Computed values

* Li₃Mg₂AuO₆ (C2/m): r²SCAN shifted to the HSE06 gap direct absorption onset at α = 1 μm⁻¹ 3.92 eV, theoretical offset of the absorption onset above the band gap 0.35 eV, direct absorption onset at α = 10 μm⁻¹ 4.07 eV, absorption coefficient at 589 nm from direct transitions 0.00 per μm, limiting efficiency of a 0.5-micrometre-thick solar cell based on the direct absorption spectrum 0.1 %
* RbLiGa₂Br₈ (R-3): r²SCAN+rVV10 shifted to the HSE06 gap direct absorption onset at α = 1 μm⁻¹ 4.80 eV, theoretical offset of the absorption onset above the band gap 0.01 eV, direct absorption onset at α = 10 μm⁻¹ 5.17 eV, absorption coefficient at 589 nm from direct transitions 0.00 per μm, limiting efficiency of a 0.5-micrometre-thick solar cell based on the direct absorption spectrum 0.0 %
* Rb₅EuMo₄O₁₆ (P2/m): r²SCAN shifted to the HSE06 gap direct absorption onset at α = 1 μm⁻¹ 3.09 eV, theoretical offset of the absorption onset above the band gap 0.03 eV, direct absorption onset at α = 10 μm⁻¹ 7.00 eV, absorption coefficient at 589 nm from direct transitions 0.00 per μm, limiting efficiency of a 0.5-micrometre-thick solar cell based on the direct absorption spectrum 2.9 %
* LaPdF₇ (P2₁/c): r²SCAN shifted to the HSE06 gap direct absorption onset at α = 1 μm⁻¹ 4.44 eV, theoretical offset of the absorption onset above the band gap 0.12 eV, direct absorption onset at α = 10 μm⁻¹ 4.75 eV, absorption coefficient at 589 nm from direct transitions 0.00 per μm, limiting efficiency of a 0.5-micrometre-thick solar cell based on the direct absorption spectrum 0.0 %
* Sr₂Cu(BO₃)₂ (C2/m): r²SCAN shifted to the HSE06 gap direct absorption onset at α = 1 μm⁻¹ 4.10 eV, theoretical offset of the absorption onset above the band gap 0.08 eV, direct absorption onset at α = 10 μm⁻¹ 4.10 eV, absorption coefficient at 589 nm from direct transitions 0.00 per μm, limiting efficiency of a 0.5-micrometre-thick solar cell based on the direct absorption spectrum 0.0 %
* BaW₂O₆(TeO₃) (Pnma): r²SCAN shifted to the HSE06 gap direct absorption onset at α = 1 μm⁻¹ 4.32 eV, theoretical offset of the absorption onset above the band gap 0.06 eV, direct absorption onset at α = 10 μm⁻¹ 4.52 eV, absorption coefficient at 589 nm from direct transitions 0.00 per μm, limiting efficiency of a 0.5-micrometre-thick solar cell based on the direct absorption spectrum 0.0 %
* La₂SiO₄(CO₃) (P-1): r²SCAN shifted to the HSE06 gap direct absorption onset at α = 1 μm⁻¹ 6.65 eV, theoretical offset of the absorption onset above the band gap 0.34 eV, direct absorption onset at α = 10 μm⁻¹ 7.02 eV, absorption coefficient at 589 nm from direct transitions 0.00 per μm, limiting efficiency of a 0.5-micrometre-thick solar cell based on the direct absorption spectrum 0.0 %
* Ba₂Ti₆O₁₁N₂ (Cm): r²SCAN shifted to the HSE06 gap direct absorption onset at α = 1 μm⁻¹ 3.55 eV, theoretical offset of the absorption onset above the band gap 0.03 eV, direct absorption onset at α = 10 μm⁻¹ 3.72 eV, absorption coefficient at 589 nm from direct transitions 0.00 per μm, limiting efficiency of a 0.5-micrometre-thick solar cell based on the direct absorption spectrum 1.0 %
* Mg₃MnCl₈ (R-3m): r²SCAN+U+rVV10 shifted to the HSE06 gap direct absorption onset at α = 1 μm⁻¹ 6.35 eV, theoretical offset of the absorption onset above the band gap 0.94 eV, direct absorption onset at α = 10 μm⁻¹ 7.20 eV, absorption coefficient at 589 nm from direct transitions 0.00 per μm, limiting efficiency of a 0.5-micrometre-thick solar cell based on the direct absorption spectrum 0.0 %
* Na₂TlYCl₆ (R-3): r²SCAN shifted to the HSE06 gap + SOC direct absorption onset at α = 1 μm⁻¹ 5.12 eV, theoretical offset of the absorption onset above the band gap 0.00 eV, direct absorption onset at α = 10 μm⁻¹ 5.23 eV, absorption coefficient at 589 nm from direct transitions 0.00 per μm, limiting efficiency of a 0.5-micrometre-thick solar cell based on the direct absorption spectrum 0.0 %
* tetragonal yttrium(III) phosphate: r²SCAN shifted to the HSE06 gap direct absorption onset at α = 1 μm⁻¹ 8.03 eV, theoretical offset of the absorption onset above the band gap 0.21 eV, direct absorption onset at α = 10 μm⁻¹ 8.22 eV, absorption coefficient at 589 nm from direct transitions 0.00 per μm, limiting efficiency of a 0.5-micrometre-thick solar cell based on the direct absorption spectrum 0.0 %
* CsNa₂TeCl (Cmcm): r²SCAN+rVV10 shifted to the HSE06 gap direct absorption onset at α = 1 μm⁻¹ 3.28 eV, theoretical offset of the absorption onset above the band gap 0.10 eV, direct absorption onset at α = 10 μm⁻¹ 3.98 eV, absorption coefficient at 589 nm from direct transitions 0.00 per μm, limiting efficiency of a 0.5-micrometre-thick solar cell based on the direct absorption spectrum 2.4 %